Computed values

[r2SCAN+rVV10 with HSE06 band edges] Ba2GeSb4S10 (P42/mbc), Eu on Sb's site, site 8h at 0.04 0.84 0: emission bandwidth at 300 K for electron capture by a center of charge 0 = 0.34 eV
[r2SCAN with HSE06 band edges] hexagonal tungsten bronze-type aluminium trifluoride, point defect Fᵢ: full width at half maximum of the emission band at 300 K for hole capture at charge -1 = 0.73 eV